DFT results

At the DFT-PBE level, Hf2ZrCN (R3m) (remark: doubtful: the average over energy may be far from the value at the Fermi level itself, and can even change the other way) shows an electronic density of states near the Fermi level (within about 0.4 eV) of 0.522 states/eV per atom.
According to optB88-vdW, C replacing N (C_N) (next to 2 Hf, 1 Ti and 3 Zr) in monoclinic HfZr2TiN4 (P2/m, no. 10) (1/16 substitution) has an electronic density of states near the Fermi level (within about 0.4 eV) of 0.349 states/eV per atom.
At the DFT-PBEsol level, hexagonal TaInSe2 (P-6m2, no. 187) shows an electronic density of states near the Fermi level (within about 0.4 eV) of 0.417 states/eV per atom.
According to AM05, the neutral Al vacancy (V_Al) (4-fold site) in rhombohedral PtCuAl4 (R-3m, no. 166) (24-atom host supercell) has an electronic density of states near the Fermi level (within about 0.4 eV) of 0.330 states/eV per atom.
At the DFT (LDA) level, the neutral Zr vacancy (V_Zr) (site 1 of 2) in monoclinic Hf2Zr3N5 (C2/m, no. 12) (30-atom host supercell) shows an electronic density of states near the Fermi level (within about 0.4 eV) of 0.257 states/eV per atom.
According to DFT-PBEsol, Ag substituting for Li in Li (P-3m1) (1 in 72) has an electronic density of states near the Fermi level (within about 0.4 eV) of 0.464 states/eV per atom.
At the DFT-PBEsol level, Sn replacing Al (Sn_Al) (next to 9 Al and 4 Rh) in tetragonal RhCuAl6 (P4/mmm, no. 123) (1/24 substitution) (remark: doubtful) shows an electronic density of states near the Fermi level (within about 0.4 eV) of 0.413 states/eV per atom.
At the PBE+D3(BJ) level, hexagonal WVSe4 (P-6m2, no. 187) shows an electronic density of states near the Fermi level (within about 0.4 eV) of 0.293 states/eV per atom, a spin polarization ratio near the Fermi energy of -19.88 % and a largest atomic spin magnetic moment of 0.838 μB.
According to optB86b-vdW, the neutral C vacancy (V_C) (next to 3 Hf and 3 Ta) in monoclinic Hf2Ta3C5 (C2/m, no. 12) (30-atom host supercell) has an electronic density of states near the Fermi level (within about 0.4 eV) of 0.273 states/eV per atom.
According to DFT-PBE, RuIrCu6Al8 (Cmmm) has an electronic density of states near the Fermi level (within about 0.4 eV) of 0.296 states/eV per atom.
According to r2SCAN+SOC, ThRhGa (P-62m) has an electronic density of states near the Fermi level (within about 0.4 eV) of 0.598 states/eV per atom.
At the DFT (LDA) level, W substituting for Ta in HfTaC2 (R-3m) (14.3% W) shows an electronic density of states near the Fermi level (within about 0.4 eV) of 0.286 states/eV per atom.
According to DFT-PBE, Cu2Al3 (P-3m1) (under +1.6% of biaxial strain in the (0001) plane) has an electronic density of states near the Fermi level (within about 0.4 eV) of 0.295 states/eV per atom.
At the DFT (LDA) level, a two-dimensional structure of W2ReS5Se (remark: doubtful) shows an electronic density of states near the Fermi level (within about 0.4 eV) of 0.393 states/eV per atom.
According to DFT-PBE, a two-dimensional structure of Sn4S5TeSe2 (remark: doubtful) has an electronic density of states near the Fermi level (within about 0.4 eV) of 0.103 states/eV per atom.
According to DFT (r2SCAN), In replacing Al (In_Al) in hexagonal LaNi4Al (P-6m2, no. 187) (1/6 substitution) has an electronic density of states near the Fermi level (within about 0.4 eV) of 0.644 states/eV per atom.
According to DFT-PBE, tetragonal Ta2Co (I4/mcm, no. 140) has an electronic density of states near the Fermi level (within about 0.4 eV) of 0.947 states/eV per atom.
According to DFT-PBEsol, SmMn2Si2 (I4/mmm) (under -3% of biaxial strain in the (001) plane (on the ordered crystal's own axes)) (remark: doubtful) has an electronic density of states near the Fermi level (within about 0.4 eV) of 1.722 states/eV per atom and a spin polarization ratio near the Fermi energy of 67.59 %.
According to DFT-PBEsol, hexagonal Ni2CuIn (P-6m2, no. 187) has an electronic density of states near the Fermi level (within about 0.4 eV) of 0.748 states/eV per atom.
According to DFT (r2SCAN), Te replacing Sb (Te_Sb) in trigonal Ga3PAsSb (P3m1, no. 156) (11.1% Te doping) (remark: doubtful) has an electronic density of states near the Fermi level (within about 0.4 eV) of 0.076 states/eV per atom.
At the DFT-PBEsol level, Pt7Au (Fm-3m) shows an electronic density of states near the Fermi level (within about 0.4 eV) of 1.266 states/eV per atom.
According to MS2, cubic Pd3Au (Fm-3m, no. 225) (remark: doubtful) has an electronic density of states near the Fermi level (within about 0.4 eV) of 0.969 states/eV per atom.
According to DFT (LDA), rhombohedral InPbTe2 (R-3m, no. 166) has an electronic density of states near the Fermi level (within about 0.4 eV) of 0.403 states/eV per atom.
According to r2SCAN+rVV10, cubic Pt3In7 (Im-3m, no. 229) (remark: doubtful) has an electronic density of states near the Fermi level (within about 0.4 eV) of 0.271 states/eV per atom.
According to DFT-PBEsol, the neutral Pd vacancy (V_Pd) in L12 LuPd3 (32-atom host supercell) (remark: doubtful) has an electronic density of states near the Fermi level (within about 0.4 eV) of 0.475 states/eV per atom.
At the DFT (r2SCAN) level, Ge replacing P (Ge_P) in tetragonal In4NP2Sb (P-4m2, no. 115) (1/8 substitution) shows an electronic density of states near the Fermi level (within about 0.4 eV) of 0.118 states/eV per atom.
According to DFT-PBEsol, Hf replacing Ti (Hf_Ti) in full-Heusler TiNi2In (12.5% Hf doping) has an electronic density of states near the Fermi level (within about 0.4 eV) of 0.771 states/eV per atom.
According to DFT (r2SCAN), trigonal Ge2C3Si3 (P3m1, no. 156) has an electronic density of states near the Fermi level (within about 0.4 eV) of 0.130 states/eV per atom.
According to DFT (r2SCAN), Bi replacing Sn (Bi_Sn) in tetragonal SnGeSb2 (I-42d, no. 122) (25% Bi doping) (remark: doubtful: the k-mesh, or the interpolation on it, may be too coarse) has an electronic density of states near the Fermi level (within about 0.4 eV) of 0.459 states/eV per atom.
According to DFT-PBEsol, Ag substituting for Pd in ThPd (Pnma) (1 in 16) has an electronic density of states near the Fermi level (within about 0.4 eV) of 0.897 states/eV per atom.
According to DFT (r2SCAN), a neutral Si self-interstitial (Si_i) in monoclinic SnSiGe2 (Pm, no. 6) (24-atom host supercell) has an electronic density of states near the Fermi level (within about 0.4 eV) of 0.124 states/eV per atom.
According to DFT (r2SCAN), V substituting for Zr in ZrMoS4 (P-6m2) (1 in 4) has an electronic density of states near the Fermi level (within about 0.4 eV) of 0.180 states/eV per atom, a spin polarization ratio near the Fermi energy of 57.48 %, a net spin magnetisation per cell of 1.26 μB and a largest atomic spin magnetic moment of 1.046 μB.